First-principles data

Formula & Space group & Functional & Lattice parameter a [Å] & Lattice constant b [Å] & Lattice constant c [Å] & Theoretical density [g/cm3] & Nearest-neighbor distance averaged over all atoms [Å] & Minimum distance between any two atoms [Å] \\
\hline
Be3ZnO4 & Amm2 & PBE & 2.799 & 6.794 & 7.273 & 3.756 & 1.669 & 1.592 \\